monoclinic RhNiCu₂Al₄ in #5, Pt substituting for Ni (PtNi), 1/4 substitution
functional: LDA
density of states within about 0.4 eV of the Fermi level: 0.311 states/eV per atom

C15 NbCr₂ in #227
functional: MS2
density of states within about 0.4 eV of the Fermi level: 1.026 states/eV per atom

monoclinic Fe₂CoPtNi₈ in #10, Mn substituting for Fe (MnFe), 1/4 substitution
functional: r2SCAN
density of states within about 0.4 eV of the Fermi level: 0.811 states/eV per atom
spin polarisation near the Fermi level: -59.28 %
net spin moment of the cell: 27.96 μB
largest spin moment on one atom: 3.563 μB

TaSn3S8 in C2/m, Cl substituting for S (site 3 of 4), 1 in 24
functional: LDA
density of states within about 0.4 eV of the Fermi level: 0.224 states/eV per atom

hexagonal Zr₂Cr₃Si in #194
functional: r²SCAN+rVV10
density of states within about 0.4 eV of the Fermi level: 0.861 states/eV per atom

ZrCuSi in Pnma
functional: LDA
density of states within about 0.4 eV of the Fermi level: 0.447 states/eV per atom

trigonal Zr₃MoRh₂ in #164, Pd substituting for Rh (PdRh) (site 1 of 3), 1/12 substitution
functional: TM
density of states within about 0.4 eV of the Fermi level: 0.599 states/eV per atom

orthorhombic Ta₂Pd in #69, Mo substituting for Ta (MoTa), 1/18 substitution
functional: HSE06
density of states within about 0.4 eV of the Fermi level: 0.602 states/eV per atom

orthorhombic Ca₅Pd₂Ge in #69, neutral Ca monovacancy (VCa) (site 1 of 3), supercell size: 32 atoms
functional: PBEsol
density of states within about 0.4 eV of the Fermi level: 0.483 states/eV per atom

rhombohedral Hf₂ZrCr₂N₅ in #166
functional: BEEF-vdW
density of states within about 0.4 eV of the Fermi level: 0.314 states/eV per atom
spin polarisation near the Fermi level: -8.77 %
largest spin moment on one atom: 2.381 μB

trigonal ordered HfTa₀.₅Nb₁.₅C₃ in #164, neutral C monovacancy (VC) (next to 6 Nb), supercell size: 48 atoms
functional: vdW-DF3-opt2
density of states within about 0.4 eV of the Fermi level: 0.314 states/eV per atom

cubic Co₂FeSi in #225, Pt substituting for Co (PtCo), 1/16 substitution
functional: MGGAC
density of states within about 0.4 eV of the Fermi level: 0.385 states/eV per atom
spin polarisation near the Fermi level: -28.51 %
net spin moment of the cell: 48.78 μB
largest spin moment on one atom: 3.203 μB

orthorhombic Hf₃P in #63
functional: PBEsol
density of states within about 0.4 eV of the Fermi level: 0.695 states/eV per atom

HfTa4Nb2C7 in C2/m, neutral Ta vacancy (site 2 of 2), 28-atom cell
functional: HSE12s
density of states within about 0.4 eV of the Fermi level: 0.209 states/eV per atom

monoclinic Sr₃Zn₂Al₇ in #12, neutral Sr monovacancy (VSr) (16-fold site), supercell size: 36 atoms
functional: HSE06
density of states within about 0.4 eV of the Fermi level: 0.317 states/eV per atom

orthorhombic Sr₄PSe₂ in #63, S substituting for P (SP), 1/6 substitution
functional: r²SCAN+SOC
density of states within about 0.4 eV of the Fermi level: 0.420 states/eV per atom

rhombohedral Ti₅Ga₂N₃ in #166, Sn substituting for Ti (SnTi) (site 3 of 3), x_Sn = 20%
functional: LDA
density of states within about 0.4 eV of the Fermi level: 0.382 states/eV per atom

rhombohedral MnNi₃Te₃Se in #160
functional: optB86b-vdW
density of states within about 0.4 eV of the Fermi level: 0.681 states/eV per atom

HgGeSe in P3m1
functional: WC
density of states within about 0.4 eV of the Fermi level: 0.239 states/eV per atom

tetragonal TiNbSn₄ in #140, Hf substituting for Nb (HfNb), 1/4 substitution
functional: WC
density of states within about 0.4 eV of the Fermi level: 0.730 states/eV per atom

Au2AgCuIn2 in P-4m2, neutral Au-on-Ag antisite, 24-atom cell
functional: PBEsol
density of states within about 0.4 eV of the Fermi level: 0.363 states/eV per atom

tetragonal ordered CuIn₁.₅Ga₀.₅ in #115, Sn substituting for In (SnIn) (site 2 of 3), 1/12 substitution
functional: MS-B86bl
density of states within about 0.4 eV of the Fermi level: 0.309 states/eV per atom

ZrTiTe6 in P-1
functional: rVV10
density of states within about 0.4 eV of the Fermi level: 0.387 states/eV per atom
energy of mixing from ZrTe3 and TiTe3 in the P21/m structure: 7.982 meV/atom

MoPd9Ag2 in P4/mmm
functional: HSE06
density of states within about 0.4 eV of the Fermi level: 0.599 states/eV per atom

Si5C in P-4m2, S substituting for C, 1 in 8
functional: PBEsol
density of states within about 0.4 eV of the Fermi level: 0.138 states/eV per atom

orthorhombic Nb₄Cu₃ in #65
functional: WC
density of states within about 0.4 eV of the Fermi level: 0.911 states/eV per atom

orthorhombic Sr₂Au₃Ga₄Sb in #21, Zn substituting for Ga (ZnGa) (site 1 of 3), 1/12 substitution
functional: r²SCAN+SOC
density of states within about 0.4 eV of the Fermi level: 0.375 states/eV per atom

monoclinic Sc₄Zr in #12, Hf substituting for Sc (HfSc), 1/24 substitution
functional: TASK
density of states within about 0.4 eV of the Fermi level: 1.292 states/eV per atom

cubic Rb₂NaMgF₆ in #225
functional: WC
density of states within about 0.4 eV of the Fermi level: 1.435 states/eV per atom

Mg2Pd4In3 in P-3m1, Au substituting for Pd (14-fold site), 1 in 16
functional: r2SCAN
density of states within about 0.4 eV of the Fermi level: 0.321 states/eV per atom

WPd2Ag in P4/mmm, neutral Ag vacancy, 32-atom cell
functional: v2-sregTM
density of states within about 0.4 eV of the Fermi level: 0.584 states/eV per atom

trigonal Fe₂Si₃ in #164, neutral Si monovacancy (VSi) (6-fold site), supercell size: 30 atoms
functional: r2SCAN
density of states within about 0.4 eV of the Fermi level: 0.535 states/eV per atom
spin polarisation near the Fermi level: -7.16 %
largest spin moment on one atom: 1.331 μB